Calculated properties

compound & space group & case & theory & remark & result & measured \\
\hline
Ge₈PbSi₃Sn₂ & Cm & - & AM05 & doubtful: it includes the strain energy of another functional's geometry & energy of mixing from Sn3Ge8Si3 and Pb3Ge8Si3 in the Cm structure 0.810 meV/atom & - \\
ordered Sr₁.₅Ca₁.₅Hg₂ & Amm2 & - & GGA-PBEsol & - & density of states within about 0.4 eV of the Fermi level 0.838 states/eV per atom & - \\
ordered In₀.₃₇₅Al₀.₆₂₅P & Cm & Sb substituting for P (site 8 of 8), sublattice concentration 1/16 & GGA-PBEsol & - & lattice constant a 26.22 Å; lattice constant b 4.005 Å; lattice constant c 6.931 Å; mean distance from the doped site to its 4 nearest neighbours 2.614 Å; change in volume per atom 2.284 % & - \\
wurtzite indium mononitride (112̄0) & - & 5.3 Å thin film & vdW-DF-cx & doubtful: it includes the strain energy of another functional's geometry & surface energy 1.60 J/m² & - \\
Na3Bi & Fm-3m & - & r²SCAN & - & energy of formation -0.49 eV per atom & Na3Bi (hexagonal, P63/mmc): formation enthalpy = -45.5 kcal/mol, or -0.493 eV/atom (298 K) \\
AsCuEu & P6₃/mmc & neutral Cu antisite on the As site, 24-atom supercell, referenced to the pure elements & LDA & - & defect formation energy 2.92 eV & - \\
AsLa₄N₃ & Pm3̄m & - & GGA-PBE & - & energy of formation -1.06 eV per atom & - \\
ordered Sc₀.₂₅Al₀.₇₅N & Pm3̄m & neutral vacancy on the Al sublattice, 32-atom supercell, referenced to the pure elements & GGA-PBE & doubtful & defect formation energy 6.48 eV & - \\
ordered Ta₀.₄Nb₀.₆N & P6̄m2 & Mo substituting for Ta, sublattice concentration 1/8 & r²SCAN & - & lattice constant a 2.943 Å; lattice constant c 14.38 Å; mean distance from the doped site to its 6 nearest neighbours 2.209 Å; change in volume per atom -0.372 % & - \\
ordered Cs₀.₅Rb₀.₅GeBr₃ & Pm & neutral Ge interstitial, 30-atom supercell, referenced to the pure elements & GGA-PBEsol & - & defect formation energy 1.33 eV & - \\
FHNa₂ & P4/mmm & - & rev-vdW-DF2 & - & volume 12.9 Å³ per atom & - \\
Cs2PbGeI6 & P4/m & - & GGA-PBE & - & energy of formation -1.06 eV per atom & - \\
ordered In₀.₅Ga₀.₅As (100) & C2 & 8.4 Å thin film & GGA-PBEsol & - & electron affinity 3.93 eV & - \\
ordered Ge₀.₅Si₀.₅O₂ & Cmmm & neutral vacancy on the Ge sublattice, 24-atom supercell, referenced to the pure elements & GGA-PBE & - & defect formation energy 10.33 eV & - \\
tantalum disilicide (001) & I4/mmm & 8.2 Å thin film & RPBE & - & surface energy 1.76 J/m² & - \\
ordered Ga₀.₂₅Al₀.₇₅As₀.₂₅Sb₀.₇₅ (112̄0) & R3m & 4.3 Å thin film & PET-OMat-S (machine-learned potential) & - & surface energy 0.44 J/m² & - \\